Computed values

| formula | symmetry | system | method | remark | formation enthalpy [eV] |
|---|---|---|---|---|---|
| 2H-SnS2 | P-3m1 | neutral S-on-Sn antisite, 27-atom cell, Sn-rich | r2SCAN+D3(BJ) | - | 4.2 |
| Sc4PdAg3 | P4/mmm | neutral Ag-on-Sc antisite (8-fold site), 32-atom cell, from the pure elements | DFT-r2SCAN | - | 0.8 |
| InSc2Y3N6 | P4mm, no. 99 | neutral Y_In, 48-atom simulation cell, with respect to the elemental phases | r2SCAN+D3(BJ) | - | -4.1 |
| In4SnMgS8 | R3m, no. 160 | neutral V_S (next to 2 In, 1 Mg and 1 Sn), 28-atom simulation cell, with respect to the elemental phases | DFT-HSE06 | doubtful: it includes the strain energy of another functional's geometry | 1.6 |
| Pb7S2Se3Te2 | P-1, no. 2 | neutral Te_Se (site 2 of 2), 28-atom simulation cell, with respect to the elemental phases | DFT-PBEsol | - | 0.5 |
| MoV4Zr | F-43m, no. 216 | neutral Vac_Zr, 24-atom simulation cell, with respect to the elemental phases | DFT-r2SCAN | - | 5.4 |
| Mo2NbTaC2 | P3m1, no. 156 | neutral V_C (next to 3 Mo and 3 Nb), 24-atom simulation cell, with respect to the elemental phases | BLYP | doubtful: it includes the strain energy of another functional's geometry | 2.0 |
| TaWCr4 | F-43m | neutral Ta vacancy, 24-atom cell, from the pure elements | PET-OMat-S (machine-learned potential) | - | 4.2 |